{"formula": "SrGaS3", "sg": "P-1", "xc": "r²SCAN", "rms displacement along one axis at 0 K (Sr) [Å]": 0.049, "rms displacement along one axis at 0 K (Ga) [Å]": 0.045, "rms displacement along one axis at 0 K (S) [Å]": 0.057}
{"formula": "BaGa2Te4", "sg": "Cccm", "case": "at 600 K", "xc": "r²SCAN+rVV10", "cubic forces at classical thermal displacements percent of harmonic": 29, "four phonon percent of heat carrying phonons scattering": 14, "tunnelling percent of conductivity": 11}
{"formula": "Ba3B6O11(OH)2", "sg": "Pc", "case": "at 300 K", "xc": "r²SCAN", "median free path (heat carriers) [nm]": 5.0, "median speed (heat carriers) [km/s]": 2.6, "median lifetime (heat carriers) [ps]": 2.9}
{"formula": "AgSb5O13", "sg": "Cmcm", "xc": "r²SCAN", "mean on site force constant (Ag) [N/m]": 27, "mean on site force constant (Sb) [N/m]": 573, "mean on site force constant (O) [N/m]": 251}
{"formula": "MnF4", "sg": "I41/a", "case": "at 600 K", "xc": "r²SCAN+U", "lattice thermal conductivity [W/(m K)]": 1.4, "isotopically pure lattice thermal conductivity [W/(m K)]": 1.4, "lattice thermal conductivity in 100 nm grains [W/(m K)]": 1.3, "lattice thermal diffusivity [mm²/s]": 0.45, "isochoric heat capacity [MJ/(m³ K)]": 3.19, "heat capacity weighted anharmonic linewidth percent of frequency": 5.2}
{"formula": "skutterudite iridium triantimonide", "xc": "r²SCAN", "electron Frohlich coupling": 0.113, "electron polaron binding [meV]": 2.4, "electron polaron mass [m_e]": 0.15, "hole Frohlich coupling": 0.066, "hole polaron binding [meV]": 1.4, "hole polaron mass [m_e]": 0.052}
{"formula": "CoAsS (cobalt sulfarsenide)", "sg": "Pca21", "case": "evaluated at temperature T = 600 K", "xc": "r²SCAN", "frequency below which heat is carried (50%) [cm-1]": 106, "frequency below which heat is carried (90%) [cm-1]": 208}
{"formula": "Mg2HgCdSe4", "sg": "I-42m", "xc": "r²SCAN+SOC", "undoped Seebeck coefficient (900 K) [μV/K]": -602}
{"formula": "thallium mercury tin selenide (Tl2HgSnSe4)", "sg": "I-42m", "xc": "r²SCAN and r²SCAN+rVV10", "largest Pockels coefficient [pm/V]": 1.09, "largest n3r [pm/V]": 28.5, "largest n3r over the permittivity along the field [pm/V]": 0.96}
{"formula": "zinc aluminum chromium selenide (Zn2AlCr3Se8)", "sg": "R-3m", "xc": "r²SCAN", "net magnetic moment [μB per atom]": 0.0}
{"formula": "CaCTeO5", "sg": "Pbca", "xc": "r²SCAN", "energy above hull [meV/atom]": 0.0, "cohesive energy [eV/atom]": 5.20, "density [g/cm³]": 4.20, "formation energy with spin-orbit coupling [eV/atom]": -1.926, "measured": "density 4.171 g/cm³ (mroseite, X-ray density)"}
{"formula": "magnesium scandium chromium sulfide (Mg2ScCr3S8)", "sg": "R-3m", "case": "evaluated at temperature T = 600 K", "xc": "r²SCAN", "median free path (heat carriers) [nm]": 64, "median speed (heat carriers) [km/s]": 3.3, "median lifetime (heat carriers) [ps]": 16}